First-principles data

Compound & Symmetry & Case & Theory & Remark & Result & measured \\
\hline
MoAl3B8 & R-3m & - & DFT (r2SCAN) & - & atomic volume 8.6 Å3/atom & - \\
K$_3$Sb$_4$O$_{10}$(BO$_3$) & P$\bar{1}$ & - & r²SCAN with independent particles and HSE06's gap, where absorption reaches 1 per μm & by direct transitions alone, 0.73 eV above the indirect gap & photon energy at which the absorption coefficient reaches 1 μm⁻¹ 4.69 eV & - \\
Li$_7$PbSi$_2$ & Cmmm & - & DFT (r2SCAN) & - & crystallographic density D$_x$ 3.28 g/cm3; formation energy ΔE$_{cp}$ relative to the most competing phases 42 meV per atom; E$_{coh}$ per atom 2.60 eV/atom; density of states at the Fermi level 0.19 per eV per atom & - \\
BaPbSe$_2$ & R$\bar{3}$m & - & r²SCAN+rVV10 & - & atomic volume 32.5 Å3/atom & - \\
Y2Tl3O2 & I4/mmm & wavelength: 633, thickness: 10 & r²SCAN+rVV10 & - & C* 7; solar-weighted absorptance of a planar surface 37 %; visible light transmittance of a film 10 nm thick 34 %; hyperbolic window width ΔE 0.75 eV; absolute reflectance anisotropy between polarizations at 633 nm 29 points & - \\
ordered BiI$_{0.5}$Cl$_{0.5}$ & Cm & - & optB86b-vdW & - & atomic volume 36.2 Å3/atom & - \\
Lu$_5$YCu$_4$ & P4mm & - & DFT (r2SCAN) & - & computed band gap 0.00 eV & - \\
Ba$_2$CdBi & Fm$\bar{3}$m & - & DFT (r2SCAN) & - & formation energy -0.74 eV/atom & - \\
Ti2Be3Zn & R-3m & - & DFT (PBEsol) & - & atomic volume 11.7 Å3/atom & - \\
NaTl$_2$Bi & Fm$\bar{3}$m & wavelength: 300, thickness: 10 & DFT (PBEsol) & - & b* -5; C* 5; solar-weighted absorptance of a planar surface 36 %; visible light transmittance of a film 10 nm thick 10 %; hyperbolic window width ΔE 0.00 eV; absolute reflectance anisotropy between polarizations at 300 nm 0 points & - \\
Pt$_5$CdSb & P4/mmm & - & PBEsol with the coupling to phonons & - & Sommerfeld coefficient 8.75 mJ/(mol K²) & - \\
Sc2AlSi2 & P4/mbm & - & DFT (r2SCAN) & - & solar-weighted absorptance of a planar surface 47 %; localized surface plasmon resonance quality factor −ε$_1$/ε$_2$ at 633 nm 0.00; 633 nm reflectivity 50 %; visible light transmittance of a film 10 nm thick 18 %; absolute reflectance anisotropy between polarizations at 633 nm 5 points; mean imaginary relative permittivity ε″ due to interband transitions in the 800–2500 nm range 26.0 & - \\
C$_6$H$_6$N$_4$ & P$\bar{1}$ & - & HSE06+D3 & - & computed E$_g$^dir 4.19 eV; crystallographic density D$_x$ 1.43 g/cm3; formation energy ΔE$_{cp}$ relative to the most competing phases 166 meV per atom & - \\
PbBI5 & P4/n & - & r²SCAN+rVV10 & - & crystallographic density D$_x$ 5.13 g/cm3; formation energy ΔE$_{cp}$ relative to the most competing phases 70 meV per atom; E$_{coh}$ per atom 2.67 eV/atom & - \\
UMn$_3$B$_2$ & P6/mmm & - & DFT (r2SCAN) & - & net spin moment 0.62 μB/atom & - \\
Ti$_2$WS$_8$ & Pm & - & rev-vdW-DF2 & - & formation energy -1.01 eV/atom & - \\
Sr$_2$ScIn$_3$O$_8$ & Pmn2$_1$ & - & DFT (r2SCAN) & - & computed E$_g$^dir 3.22 eV & - \\
cubic CsSnCl3 & Pm-3m & - & DFT (r2SCAN) & - & crystallographic density D$_x$ 3.45 g/cm3; formation energy ΔE$_{cp}$ relative to the most competing phases 27 meV per atom; E$_{coh}$ per atom 3.20 eV/atom & CsSnCl3 (monoclinic, P21/c): density 3.46 g/cm³ (single crystal, X-ray density) \\
Ge$_2$P$_2$S$_6$ & C2/m & - & a symmetry test for polarity (on r²SCAN+rVV10's structure) & - & intrinsic ferroelectric switching field E$_{sw}$ 0.0 MV/cm & - \\
Li$_3$CuSn & R3m & - & r²SCAN+rVV10 & - & net spin moment 0.00 μB/atom & - \\
BiOF & Pnma & - & r²SCAN+rVV10 & - & crystallographic density D$_x$ 9.49 g/cm3; formation energy ΔE$_{cp}$ relative to the most competing phases 14 meV per atom; E$_{coh}$ per atom 4.09 eV/atom & BiOF (zavaritskite, P4/nmm): density 9 g/cm³ (measured specific gravity) \\
rock-salt SnS & Fm$\bar{3}$m & - & vdW-DF-cx & - & net spin moment 0.00 μB/atom & - \\
Co$_2$H & Pn$\bar{3}$m & - & DFT (r2SCAN) & - & formation energy 0.22 eV/atom & - \\
NbO(AsO$_4$) & P4/n & - & DFT (r2SCAN) & - & atomic volume 12.6 Å3/atom & - \\